First-principles data

BF/Mo(111) / rev-vdW-DF2 (remark: this method missed its lab check) / formation energy w.r.t. BH3(g) + HF(g) + H2(g) -2.56 eV
CHNH adsorbed on N-terminated ε-TaN(10-11) / optB88-vdW//rev-vdW-DF2 (remark: the same calculation in rev-vdW-DF2 missed its lab check) / formation energy w.r.t. CH4(g) + NH3(g) + H2(g) -0.65 eV
CH3N(CH3)CH2CHN(CH3)CH3 adsorbed on the Si-terminated CoSi2(111) surface / RPBE//rev-vdW-DF2 (remark: the same calculation in rev-vdW-DF2 missed its lab check) / formation energy w.r.t. CH4(g) + NH3(g) + H2(g) 7.73 eV
PH2 adsorbed on Rh(111) / r2SCAN+rVV10//rev-vdW-DF2 (remark: the same calculation in rev-vdW-DF2 missed its lab check; some starts fell apart, so it may be short-lived; the slab's lower magnetic state isn't used) / formation energy w.r.t. PH3(g) + H2(g) -2.28 eV
SiF2I bound to the silicon-terminated (10-11) face of hexagonal-phase MoSi2 / rev-vdW-DF2 (remark: this method missed its lab check) / formation energy (gas-phase reference states: HF, SiH4, HI, H2) -4.19 eV
oxygen vacancy near the Al2O3/GaN(0001) interface, depth 2.7 Å in a-Al2O3 from interface 1 with the Ga face (0001) of GaN, site with 3 Al neighbours, E_F = E_V(GaN), referenced to isolated O2 molecules / r²SCAN (remark: one site in one model; a nearby site is lower; a lower state of another sort isn't counted; not checked against measurements) / formation energy of the defect with charge q = 0 6.61 eV
CH2 on the silicon-terminated PtSi(011) surface, Miller index referred to axes b < a < c / optB88-vdW//rev-vdW-DF2 (remark: the same calculation in rev-vdW-DF2 missed its lab check) / formation energy w.r.t. CH4(g) + H2(g) 0.95 eV
CH2CHC/Co(0001) / r2SCAN+rVV10//rev-vdW-DF2 (remark: the same calculation in rev-vdW-DF2 missed its lab check) / formation energy w.r.t. CH4(g) + H2(g) 3.49 eV
CH3C(O)NC adsorbed on Ru(0001) / RPBE//rev-vdW-DF2 (remark: the same calculation in rev-vdW-DF2 missed its lab check) / formation energy (gas-phase reference states: CH4, NH3, H2O, H2) 4.35 eV
F on O's site in amorphous InGaZnO4 (cooled at 3 K/ps), at an O site originally bonded to Ga at 1.85 Å, Zn at 1.96 Å, In at 2.16 Å, In at 2.38 Å, Fermi level at the conduction band minimum, against ½F2 and ½O2 / HISS (remark: a learned potential made the glass; not checked against measurements; one site in one model) / formation energy at charge +1 0.33 eV
fluorine interstitial defect in a-Ga-Zn-O, Ga/Zn = 1/5, mean over sites, Fermi level at the conduction band minimum, against ½F2 / HSE06 (relaxed in HSE06) (remark: a learned potential made the glass; not checked against measurements) / formation energy at charge -1 -3.47 eV
atomic carbon adsorbed on TiN(100) exposing both N and Ti atoms / optB88-vdW//rev-vdW-DF2 (remark: the same calculation in rev-vdW-DF2 missed its lab check) / formation energy w.r.t. CH4(g) + H2(g) 3.16 eV
AlCpCl adsorbed on Al/Co-terminated CoAl(110) / optB88-vdW//rev-vdW-DF2 (remark: the same calculation in rev-vdW-DF2 missed its lab check) / ΔE_f [Al(s), CH4(g), HCl(g), H2(g) reference] 1.88 eV
TaH2 adsorbed on the Si-terminated TaSi2(10-12) surface / optB88-vdW//rev-vdW-DF2 (remark: the same calculation in rev-vdW-DF2 missed its lab check; the surface itself rearranges) / formation energy relative to Ta(s) and H2(g) -0.24 eV
interstitial H atom in the vicinity of the a-HfO2/a-In3GaZn2O8 interface, 3.0 Å into the amorphous In3GaZn2O8 from interface 1, bonded to 1 O at charge +1, bonded to 2 O at charge -1, Fermi level at the VBM of amorphous In3GaZn2O8, against H2 molecules / r²SCAN (remark: one site in one model; the H stays a proton, with its electrons on the stack's own atoms; its depth differs with its charge; not checked against measurements) / formation energy of the defect with charge q = -1 2.47 eV
cyclo[CH2CH2CHCHCH2CHCHCH] adsorbed on Al/Ir-terminated IrAl(110) / r2SCAN+rVV10//rev-vdW-DF2 (remark: the same calculation in rev-vdW-DF2 missed its lab check) / formation energy w.r.t. CH4(g) + H2(g) 7.61 eV
Ti(CH2) adsorbed on the Al-terminated Al3Ti(110) surface / RPBE//rev-vdW-DF2 (remark: the same calculation in rev-vdW-DF2 missed its lab check; the program warned about an electronic state) / ΔE_f (vs. Ti(s), CH4(g), H2(g)) 1.31 eV
SiH2CH3 on Si-terminated C54-TiSi2(111) / optB88-vdW//rev-vdW-DF2 (remark: the same calculation in rev-vdW-DF2 missed its lab check) / formation energy w.r.t. CH4(g) + SiH4(g) + H2(g) -0.25 eV
ring-C5 adsorbed on Ir(211), ring-C5: a ring of bare carbon atoms / RPBE//rev-vdW-DF2 (remark: the same calculation in rev-vdW-DF2 missed its lab check) / formation energy w.r.t. CH4(g) + H2(g) 10.66 eV
O_i in a-In-Ga-Zn-O (In:Ga:Zn = 1:1:4), at a site where it rests at charge 0 as a peroxide ion, with O bonded to Zn at 2.00 Å, In at 2.23 Å, and O bonded to Zn at 1.97 Å, Zn at 1.98 Å, Fermi level at the conduction band minimum, against ½O2 / HISS (remark: a learned potential made the glass; not checked against measurements, and a related check on crystals missed; one site in one model) / formation energy at charge 0 0.67 eV
CH3CH2CH* on Al/Sc-terminated Al3Sc(111) / optB88-vdW//rev-vdW-DF2 (remark: the same calculation in rev-vdW-DF2 missed its lab check) / formation energy w.r.t. CH4(g) + H2(g) 1.51 eV
W-on-Hf substitutional defect near the amorphous HfO2/amorphous InGa3Zn2O8 heterointerface, 0.6 Å into the amorphous HfO2 from interface 2, at a site bonded to 6 O, Fermi level at the VBM of amorphous InGa3Zn2O8, against bcc W and hcp Hf / HISS (remark: one site in one model; a hybrid's energy for a metal is a doubtful reference; not checked against measurements) / formation energy of the defect with charge q = +2 -1.24 eV / formation energy of the defect with charge q = +1 1.85 eV / formation energy of the defect with charge q = 0 5.76 eV
SiN on δ-Ni2Si(100), Ni-terminated, in the b < a < c axis setting / RPBE//rev-vdW-DF2 (remark: the same calculation in rev-vdW-DF2 missed its lab check) / formation energy w.r.t. NH3(g) + SiH4(g) + H2(g) 0.62 eV
interstitial O atom in the vicinity of the a-HfO2/a-SiO2 interface, 1.8 Å into the amorphous HfO2 from interface 2, bonded to 4 Hf at charge +2, bonded to 2 Hf + 1 Si at charge -2, Fermi level at the VBM of amorphous HfO2, against O2 molecules / r²SCAN (remark: one site in one model; includes a wider rearrangement of the stack; the defect moves or rebonds away from this site; not converged with the cell's size; its depth differs with its charge; not checked against measurements) / formation energy of the defect with charge q = -2 2.13 eV
N occupying the oxygen site in amorphous 2:2:1 In-Ga-Zn oxide, at an O site originally bonded to In at 2.12 Å, Zn at 2.13 Å, In at 2.19 Å, In at 2.25 Å, Fermi level at the conduction band minimum, against ½N2 and ½O2 / HSE06 (relaxed in HSE06) (remark: a learned potential made the glass; not checked against measurements, and a related check on crystals missed; one site in one model) / formation energy at charge +1 5.24 eV / formation energy at charge 0 4.70 eV / formation energy at charge -1 3.54 eV
surface-bound MoO2(NH3)Br2 on (001)-oriented, Mo/N-terminated beta-phase Mo2N / RPBE//rev-vdW-DF2 (remark: the same calculation in rev-vdW-DF2 missed its lab check) / E_f [Mo(s)/HBr(g)/NH3(g)/H2O(g)/H2(g) references] -5.17 eV
CN* on Ni/Si-terminated NiSi(111) / r2SCAN+rVV10//rev-vdW-DF2 (remark: the same calculation in rev-vdW-DF2 missed its lab check) / formation energy w.r.t. CH4(g) + NH3(g) + H2(g) 2.50 eV
CCHCHCHCO/Ni(111) / r2SCAN+rVV10//rev-vdW-DF2 (remark: the same calculation in rev-vdW-DF2 missed its lab check) / formation energy w.r.t. CH4(g) + H2O(g) + H2(g) 6.42 eV
O_i in a-In-Ga-Zn-O (In:Ga:Zn = 3:2:1), at a site where it rests at charge 0 as a peroxide ion, with O bonded to Ga at 1.93 Å, In at 2.28 Å, and O bonded to In at 2.25 Å, Fermi level at the conduction band minimum, against ½O2 / DD-PBE0 (remark: a learned potential made the glass; not checked against measurements, and a related check on crystals missed; one site in one model; includes a lasting rearrangement of the glass) / formation energy at charge 0 0.68 eV
N occupying the oxygen site in amorphous 1:1:2 In-Ga-Zn oxide, O site originally coordinated by two Ga (1.80, 1.88 Å) and one Zn (1.96 Å), Fermi level at the CBM, referenced to ½N2 and ½O2 / HSE06 (remark: a learned potential made the glass; not checked against measurements, and a related check on crystals missed; one site in one model) / formation energy at charge +1 5.81 eV / formation energy at charge -1 3.45 eV
Cl occupying the oxygen site in amorphous 2:1:1 In-Ga-Zn oxide, in place of an O atom that had three In neighbors at 2.02, 2.06 and 2.12 Å, Fermi level at the bottom of the conduction band, with 1/2 Cl2 and 1/2 O2 as references / r²SCAN (remark: a learned potential made the glass; not checked against measurements; one site in one model; the ion has left its site, so it's more like an interstitial near a neutral vacancy; in a larger cell the conduction band may take its electrons) / formation energy at charge -1 2.74 eV
H2O impurity (one molecule, intact or as two OH) in amorphous 10:1:1 In-Ga-Zn oxide, at a site beside a void where it rests at charge 0 as two hydroxyls, with O bonded to In at 2.24 Å, In at 2.24 Å, In at 2.25 Å, and O bonded to Zn at 1.95 Å, In at 2.15 Å, Fermi level at the conduction band minimum, against water vapour / DD-PBE0 (remark: a learned potential made the glass; not checked against measurements, and a related check on crystals missed; without dispersion; one site in one model) / formation energy at charge 0 -1.46 eV